Task: estimate the DFT (PBEsol) result for LuPdAl (#189) (remark: the lattice has imaginary phonons at 295 K in one or more functionals).
Answer: lattice constant a 7.0509 Å and lattice constant c 3.8782 Å

Q: What does ωB97M-V//ωB97X-D3(BJ) give for gaseous TiCl3(OiPr) (name: trichloro(isopropoxo)titanium)?
A: The change in the anion's energy on relaxing from the neutral's geometry is -0.69 eV.

Q: What does r2SCAN+rVV10 give for the band of the Si-Si stretch of SiH2 bonded to two Si (mixed with the motion of the slab's own bonds; Si-Si stretch of SiH2 bonded to Si; one mode per cell) at the reacting site after the step Si2H6(g) → Si2H5* + H* (at the two atoms of one dimer (bare Si and bare Si)) on clean, 2×1-reconstructed (001) face of silicon (cell covering 2.4 square nanometres) (remark: the product may have lower forms)?
A: The harmonic wavenumber is 460 cm-1.

Q: What does hybrid DFT (HSE06) give for Si on an outer site of N in free-standing monolayer WSi2N4 (remark: such sites, shapes and spins missed their lab check)?
A: The net spin moment (charge -1) is 0.0 μB.

Task: estimate the PBEsol on r2SCAN geometries result for an extra Cu atom in amorphous TeO2 (charge +1, mean over cells) (remark: not checked against measurements; a learned potential made the glass).
Answer: barrier to migrate 10 Å from its lowest site 0.84 eV

Q: What does r2SCAN with semicore states give for an O atom (bonded to 3 Ga at 1.85 to 1.97 Å) in am-Ga2O3 (melt-quench model no. 3, without defects) (remark: such values missed their lab check; a learned potential made the glass)?
A: The quadrupole coupling C_Q of ¹⁷O is 5.98 MHz.

Q: What does hybrid DFT (HSE06) give for an oxygen–hafnium divacancy (V_O–V_Hf) in m-HfO2 (charge -1, spin 1/2, on the O site with 3 Hf at a mean 2.08 Å, about C1 symmetry, nucleus: Hf with 7 O at 2.01 to 2.26 Å, 2.12 Å from the atom with the most spin) (remark: this charge is never the stable one)?
A: The net spin on the atom (in its Voronoi cell) is -0.009 electrons, the net s spin on the atom (in its PAW sphere) is -0.001 electrons, the net p spin on the atom (in its PAW sphere) is -0.001 electrons and the net d spin on the atom (in its PAW sphere) is -0.010 electrons.

Q: What does HSE06 on r2SCAN geometries give for 4H-SiC (space group P6₃mc) with 1.56% of the C atoms replaced by As (7.6×10²⁰ cm⁻³) (neutral dopant in a periodic supercell, hexagonal site with 4 Si neighbors, undoped r2SCAN lattice parameters, 3m site symmetry, without SOC) (remark: this method missed its lab check; another form is close in energy, and other methods may prefer it)?
A: The optical effective mass of the electrons is 0.409 m_e and the unscreened plasma energy is 1.60 eV.